Simulation summary

Calculations on Cd(Al) in AlN (charge 0, spin 1/2, about C3v symmetry, nucleus: N with 4 Al at 1.89 Å, 2.87 Å from the atom with the most spin, mean of 3 alike) with DD-PBE0 on HSE06 geometries yield an a_iso(¹⁴N) of 2.74 MHz, a dipolar hyperfine coupling T of ¹⁴N (A∥ = A_iso + 2T) of 2.52 MHz, a ¹⁴N nuclear quadrupole coupling constant of 0.16 MHz and a spin-up minus spin-down electron count in the atom's Voronoi cell of 0.044 electrons.